Calculated properties

Compound	Symmetry	Functional	Remark	E_mix (ref. TaRu and NbRu, both P4/mmm) [meV per atom]
TaNbRu2	P4/mmm	rVV10	doubtful: it includes the strain energy of another functional's geometry	0.674